Calculated properties

Ta8In in I4/mmm by PET-OMat-S (machine-learned potential) (remark: doubtful: the cell is unstable against strain in DFT) => Voigt–Reuss–Hill shear modulus 56.35 GPa, isotropic Young's modulus in the Voigt–Reuss–Hill (VRH) scheme 152.1 GPa, single-crystal elastic constant C11 211.1 GPa, single-crystal elastic constant C12 155.1 GPa, single-crystal elastic constant C13 139.9 GPa, single-crystal elastic constant C33 220.6 GPa